Heusler ScCu2Ga in #225 / HSE06 / theoretical band gap 0.00 eV
MgZr2N3 in #62, (001) facet, 9.5 Å thick / PBEsol / theoretical band gap 0.00 eV
Ba3MgGe2 in #72, (100) facet, 11.5 Å thick / HISS / theoretical band gap 0.00 eV
LiBr, (11-20) film, about 8 Å thick, with Cl for the outermost Br / HSE06 / theoretical band gap 6.43 eV
FeNi5 in #123, (110) facet, 10.4 Å thick / HSE06 / theoretical band gap 0.00 eV
Li4MgCdCo2N4 in #6 / PBEsol (remark: not the ground state; doubtful: it relaxed to a cell whose proportions differ from the given one's by over 8%) / theoretical band gap 0.00 eV
SrCa8Bi6 in #148, (10-11) facet, 14.8 Å thick / HISS+SOC / theoretical band gap 0.79 eV
KSrRhH6 in F-43m, (110) surface, 10.8 Å film / HISS / theoretical band gap 4.76 eV
strontium diiodide in #166, 2D sheet, 2-layer-thick film / HISS / theoretical band gap 5.47 eV
Pd3Cu in #194, (0001) facet, 4.4 Å thick / HSE06 / theoretical band gap 0.00 eV
YbVO3 in #62, (001) facet, 5.2 Å thick / PBEsol / theoretical band gap 0.00 eV
CsZnAs in #187, (11-20) facet, 10.6 Å thick / HSE06 / theoretical band gap 1.64 eV
HfPtNiIn in F-43m, (110) surface, 9.0 Å film / HSE06 / theoretical band gap 0.00 eV
NbW3Mo2 in Imma / HSE06 / theoretical band gap 0.00 eV
Hf2VS4Se2 in #12, 2D sheet, layer number N = 1 / HSE06+D3(BJ) (remark: doubtful) / theoretical band gap 0.57 eV
SrAuAg in #62 / PBEsol / theoretical band gap 0.00 eV
Sr4Ca2Pt3Li3 in #1 / HSE06 / theoretical band gap 0.00 eV
RuPtO4 in #14, (010) facet, 6.7 Å thick / r2SCAN / theoretical band gap 0.00 eV
CrRh in P4/mmm, (110) surface, 11.1 Å film / HSE06 / theoretical band gap 0.00 eV
ZrIrCoZn in F-43m, (110) surface, 10.8 Å film / HSE06 / theoretical band gap 0.00 eV
Ta8Co in #139, (110) facet, 13.5 Å thick / HISS / theoretical band gap 0.00 eV
LaCr2P2 in #139 / HSE06 / theoretical band gap 0.00 eV
ZnCdIn2Ga2Se4Te4 in #5 / PBEsol / theoretical band gap 0.79 eV
Sn2Ge3Se4Te in Cm, (010) surface, 8.2 Å film / HISS+SOC / theoretical band gap 1.23 eV
Cu2GeSe3 in Cmc21, (110) surface, 11.7 Å film / HISS / theoretical band gap 1.85 eV [experiment: bulk Cu2GeSe3 (Imm2): band gap = 0.78 eV (direct)]
MnIr2Ni6 in #2 / r2SCAN+rVV10 (remark: not the ground state) / theoretical band gap 0.00 eV
NaLiCa2Tl2Sn2 in #115 / sX-LDA (remark: doubtful: the gap is so narrow that the bands may be crossed or inverted) / theoretical band gap 0.13 eV
Hf4C2SO in #12 / LDA / theoretical band gap 0.00 eV
MgCd3STe3 in #156, (11-20) facet, 4.5 Å thick / N12-SX / theoretical band gap 3.30 eV
InAl3As3Sb in #156 / HSE06 / theoretical band gap 1.07 eV
Ge5S2SeTe2 in #8 / PBEsol / theoretical band gap 0.00 eV
Hf8Co4SnSb3 in #8 / PBEsol / theoretical band gap 0.00 eV